DFT results

With r²SCAN, we obtain for Ta3O6N (Pa-3) (remark: no self-trapped carrier was found) an energy gain on self-trapping of an excess electron of 0.00 eV and an electron self-trapping energy at a metal or metalloid site of 0.00 eV.
Calculations on chalcopyrite BeSiAs2 (I-42d) with HSE06 yield a theoretical bandgap energy of 1.6 eV.
Calculations on a (100)-oriented argyrodite Ag8GeS6 surface with r²SCAN yield a surface energy per unit area of 0.3 J m⁻².
Calculations on SnBe2SiN4 (Pc) with r²SCAN yield a volumetric mass density of 4.78 g/cc and an E_coh of 5.24 eV atom⁻¹.